Formula; System; Functional; Bond distance of the new Mo-Si bond in the final state [angstrom]; Bond distance of the new F-Si bond in the final state [angstrom]
silicon (100) surface, 2×1 dimer reconstruction, with one hydrogen atom on each dimer atom; reaction MoOF4 → MoOF3* + F* (opening one of the surface's Si-Si bonds), 1.18 nm² cell; r2SCAN+rVV10; 2.60; 1.62